According to DFT (r2SCAN), Mn substituting for Cu at the coincidence interface of Al-terminated θ-CuAl2(001) with Ti(0001) (most stable site, one solute atom per 1.08 nm², matched at 3:15 surface cells, rotated by 15°, Ti strained by 0.1% and -3.6%) (remark: an idealized interface, with no sites tried inside the Ti; the partner has distorted; the host has moments that may be an artifact; the interface was relaxed in a higher electronic state) has a shortest Mn-Al distance from the solute of 2.60 angstrom, a shortest Mn-Cu distance from the solute of 2.66 angstrom, a shortest Mn-Ti distance from the solute of 2.77 angstrom, a Hirshfeld magnetic moment of the manganese solute of 3.13 μB and a Voronoi polyhedral volume of the Mn solute atom of 14.8 Å3.